{"compound": "RhGa/Ge (110) metal-semiconductor junction", "method": "DFT (r2SCAN)", "interface energy E_int [J/m2]": 0.63}
{"compound": "ZrSi2/Si (001) metal-semiconductor junction, with Pd segregation", "method": "DFT (r2SCAN)", "interface energy E_int [J/m2]": 0.69}